hydroxylated (101) face of α-cristobalite SiO2 with 4.9 OH nm⁻² present as single silanols, band of the bend of OH bonded to Si (the lower in wavenumber of 2 such; one mode per cell) at the reacting site before the step Mo(CO)6 → Mo(CO)5* + CO, supercell cross-section 1.6 nm² by rev-vdW-DF2 (remark: not checked against measurements) => infrared intensity I_⊥ (per cell, field perpendicular to the surface plane) 76 km/mol
low-density non-crystalline InGaZnO4 (mass density 5.53 g/cm³), In atom (bonded to 5 O at 2.06 to 2.36 Å), pristine, quenched model 8 by HSE06 on r2SCAN geometries (remark: such values missed their lab check, which had only other elements; a learned potential made the glass) => ¹¹⁵In nuclear quadrupole coupling constant (C_Q) 495 MHz
hydroxylated m-HfO2(-111) slab with 2.3 singly coordinated and 2.3 bridge-bonded OH groups per nm² of surface, I atom (bonded to Hf of the surface; accepting an H bond from O) of reacted HI (split into I (on Hf) and H (on O)), at a coverage of 0.76/nm² by r2SCAN on r2SCAN+rVV10 geometries (remark: other products may be lower) => ground-state partial charge on I from Bader analysis -0.65 e, atoms-in-molecules (AIM) charge on I with the core vacancy present and its charge counted 0.09 e, screening electrons gained by the adsorbate with the core hole (Bader count, which overstates charge transfer) 0.26
Sn at the Ta-terminated Cu(111)/B1-TaN(111) coincidence interface, interfacial solute density of one atom per 0.72 nm², 13:9 surface cells in coincidence at 13.9°, TaN side strained by -2.3% and -2.3% by PBEsol (remark: the same calculation in r2SCAN missed its lab check; an idealized interface, with no sites tried inside the TaN; the partner has distorted; the conductor would break within itself first) => Rice-Wang change in cleavage work per impurity atom (negative when embrittling), impurity left on the TaN side of the cleaved interface -1.25 eV